Compound  System  Method  Remark  Segregation energy at the most stable site, relative to a substitutional site in bulk MoSi2 (negative = favorable segregation) [eV]
Ru substituting for Si at the (112)[1-10] symmetric tilt grain boundary in C11b MoSi2  one solute atom per 0.82 nm²  DFT (PBEsol)  not checked against measurements; the solute relaxes over 1 Å off that site  -2.56